Computed values

| compound | symmetry | system | measured | functional | remark | result |
|---|---|---|---|---|---|---|
| KScS2 | P-3m1, No. 164 | - | - | LDA | - | E_form -1.91 eV/atom |
| Sc2NbB6 | P6/mmm | - | - | PBEsol | - | average DOS within approximately ±0.2 eV of the Fermi level 0.175 states/eV per atom; VRH shear modulus G 242.3 GPa; E_VRH 541.8 GPa; elastic tensor component C11 593.0 GPa; elastic tensor component C12 49.62 GPa; elastic tensor component C13 105.2 GPa |
| V4Pt | C2/m | - | - | MACE-MPA-0 (machine-learned potential) | - | lowest zone-center optical phonon frequency (negative if imaginary) 86.94 cm⁻¹ |
| RbMgAuSe2 | P2/c | on the lattice of KMgAuSe2 | - | DD-RSH-CAM | - | calculated Eg^dir 4.065 eV |
| BGaAlP3 | P3m1, No. 156 | - | - | r2SCAN | doubtful | effective mass of electrons 0.35 m_0 |
| La7In | Fm-3m | - | - | AM05 | - | average DOS within approximately ±0.2 eV of the Fermi level 1.268 states/eV per atom |
| KGaO2 | P6_3/mmc, No. 194 | - | - | AK13 | doubtful | hole conductivity effective mass (directional harmonic mean) 1.945 m_0 |
| yellow HgI2 | Cmc2_1, No. 36 | at p = 2 GPa | HgI2 (β, Cmc21) at ambient pressure: band gap 2.39 eV | r2SCAN+D3(BJ) | - | calculated energy gap 1.59 eV |
| Ta2GeB | P63/mmc | - | - | PBEsol | - | E_form -0.55 eV/atom |
| BaB2GeO6 | R-3 | - | - | PET-OMat-S (machine-learned potential) | - | lowest zone-center optical phonon frequency (negative if imaginary) 89.78 cm⁻¹; average lattice thermal conductivity at room temperature 4.798 W/m·K; κL (⊥ c, 300 K) 5.513 W/m·K; lattice thermal conductivity κL along c at room temperature 3.368 W/m·K; directionally averaged lattice thermal conductivity at room temperature without isotope scattering 4.852 W/m·K |
| Na3AuO | Pm-3m, No. 221 | - | - | r2SCAN | - | lattice constant a 4.534 angstrom; mass density 5.022 g/cm^3; mean nearest-neighbour (NN) spacing 2.455 angstrom |
| Cd4HgS4Te | Imm2, No. 44 | (001) biaxial strain, ε = -1% | - | PBEsol | without LO-TO splitting | highest Γ-point phonon frequency 276 cm⁻¹ |